{"formula": "ZrMnIn₅", "sg": "P4/mmm, No. 123", "xc": "DFT (r2SCAN)", "per-atom electron population of the occupied Zr(4d) states": 3.2, "Zr 4d-band center vs. EF (occupied states) [eV]": -2.11, "per-atom electron population of the occupied Mn(3d) states": 5.8, "Mn 3d-band center vs. EF (occupied states) [eV]": -2.59, "per-atom electron population of the occupied In(5s) states": 1.1, "In 5s-band center vs. EF (occupied states) [eV]": -5.91}
{"formula": "YPd₄Ga₆", "sg": "P6̄m2, No. 187", "xc": "DFT (r2SCAN)", "per-atom electron population of the occupied Ga(4p) states": 2.1, "Ga 4p-band center vs. EF (occupied states) [eV]": -3.78}